DFT results

r²SCAN+rVV10//rev-vdW-DF2 predicts that the elementary step *SiH$_{3}$Cl → *SiH$_{3}$ + *Cl on tetragonal-phase MoSi$_{2}$(110) with mixed Mo/Si termination (remark: not checked against measurements) has a reaction energy with each species adsorbed separately of -0.10 eV.
RPBE//rev-vdW-DF2 gives RhH(PF$_{3}$)$_{3}$ dissociation into RhH(PF$_{3}$)$_{2}$ and PF$_{3}$ on the Si-terminated (011) surface of MnP-type RhSi (lattice axes b < a < c) (remark: this method puts whole depositions too far uphill) a reaction energy with each species adsorbed separately of -0.67 eV.
optB88-vdW//rev-vdW-DF2 gives the elementary step Ta(CH$_{3}$O)$_{2}$(NH)(ad) → Ta(CH$_{3}$O)$_{2}$(ad) + NH(ad) on ε-TaN(10-11) terminated by N atoms (remark: this method puts whole depositions too far uphill) a reaction energy with each species adsorbed separately of 0.46 eV.
RPBE//rev-vdW-DF2 gives the reaction MoHCp(CO)2* → MoCp(CO)2* + H* on Mo(110) (remark: this method puts whole depositions too far uphill) a reaction energy with each species adsorbed separately of -0.36 eV.
RPBE//rev-vdW-DF2 gives the reaction SiN(CH3)2* + H* → HN(CH3)2* + Si* on Si-terminated TiSi(210) (axes b < c < a) (remark: not checked against measurements) a reaction energy with each species adsorbed separately of -0.28 eV.
RPBE//rev-vdW-DF2 gives cyclo[CH$_{2}$CH$_{2}$CH$_{2}$CH$_{2}$CH$_{2}$CH$_{2}$]_ads → cyclo[CH$_{2}$CH$_{2}$CH$_{2}$CH$_{2}$CH$_{2}$CH]_ads + H_ads at the N/Ti-terminated TiN(100) surface (remark: not checked against measurements) a reaction energy with each species adsorbed separately of 1.26 eV.
optB88-vdW//r²SCAN+rVV10 gives the reaction Hf(NMe2)4 → C8H23HfN4* + H* (by C-H scission; Hf(NMe2)4 = tetrakis(dimethylamido)hafnium) at a full inhibitor layer of ethanol (bound by EtOH → C2H5O* + ½ H2; 5.4 per nm²) on bare Co(0001) (1.47 nm² cell) (remark: not checked against measurements; the inhibitors move aside, over an unknown barrier) a reaction energy to the adsorbed products, relative to the separated reactants of 0.75 eV.
r²SCAN+rVV10 predicts that the etch step CCl4(g) → CCl3 (near the surface, with no covalent bond to it) + Cl (on 2 Hf), where the CCl3 is held as a cation (CCl4 breaking its C-Cl bond) on HfO$_{2}$(001) (monoclinic phase, bare surface) (1.06 nm² cell) (remark: not checked against measurements; the product is barely a minimum; the surface is metastable, as it has a lower form) has an E(product) − E(separated reactants) of -0.18 eV.
optB88-vdW//r²SCAN+rVV10 predicts that the reaction NH2* + Hacac → acac* + NH3 (Hacac = acetylacetone (enol)) on AlN(0001) with 75% of the surface Al atoms bearing NH$_{2}$ and 25% bearing NH$_{3}$ (1.00 nm² cell) (remark: not checked against measurements; the polar slab has an unscreened field) has a ΔE$_{rxn}$ (separated reactants → separated products) of 0.58 eV.
RPBE//rev-vdW-DF2 predicts that BBB_ads → B2_ads + B_ads on aluminum-terminated Al$_{3}$Ta(110) (remark: not checked against measurements) has a reaction energy with each species adsorbed separately of 0.95 eV.
RPBE//rev-vdW-DF2 gives the reaction Al(CH3CH(CH2)CH3)2(EtCp)* → Al(CH3CH(CH2)CH3)(EtCp)* + CH3CH(CH2)CH3* on Al/Co-terminated CoAl(110) (remark: this method puts whole depositions too far uphill; the program warned about an electronic state) a reaction energy with each species adsorbed separately of -0.75 eV.
r²SCAN+rVV10//rev-vdW-DF2 gives the reaction Ir(acac)3* → Ir(acac)2* + acac* on Al/Ir-terminated IrAl(110) (acac: acetylacetonate) (remark: this method puts whole depositions too far uphill) a reaction energy with each species adsorbed separately of -2.67 eV.
RPBE//rev-vdW-DF2 predicts that the reaction C2H2* → CHC* + H* on Ru/Si-terminated CsCl-type RuSi(110) (remark: not checked against measurements) has a reaction energy with each species adsorbed separately of 0.46 eV.
rev-vdW-DF2 predicts that CC(O)CC(CF$_{3}$)O* → CC(O)CC(CF$_{2}$)O* + F* on the Al-terminated θ-CuAl$_{2}$(001) surface (remark: not checked against measurements; the surface itself rearranges) has a reaction energy with each species adsorbed separately of -1.49 eV.
r²SCAN+rVV10 predicts that the reaction N-H* + RuO4 → N-RuO3(OH)* on a-Si$_{3}$N$_{4}$ with 4.3 F/nm² and 4.3 NH/nm² (1.16 nm² cell) (remark: not checked against measurements; a structure isn't fully relaxed; its edge-sharing tetrahedra may be unusually reactive; one patch of a glass that a learned potential made; the slab has a lower form) has a reaction energy to the adsorbed products, relative to the separated reactants of 0.54 eV.
optB88-vdW//r²SCAN+rVV10 predicts that the reaction RuCpEt(CO)2 → C9H9O2Ru* + H* (by C-H scission; RuCpEt(CO)2 = dicarbonyl(cyclopentadienyl)(ethyl)ruthenium) on pristine W(110) (1.13 nm² cell) (remark: not checked against measurements) has a reaction energy with the products still adsorbed and the surface annealed, referenced to the separated reactants of -4.30 eV.